DFT results

Hf₂Nb₃Te₄ (space group Cm) by optB88-vdW -> density of states within about 0.2 eV of the Fermi energy 0.448 states/eV per atom
rutile VO2 (space group P42/mnm), +3.38% shear strain between [110] and [001] by HSE06 (remark: doubtful: the cells may be in different spin or electronic states, so their differences needn't come from the stated change) -> theoretical energy gap 0.72 eV [experiment: unstrained VO2 (monoclinic): band gap 0.6 eV (semiconducting phase, approximate value)]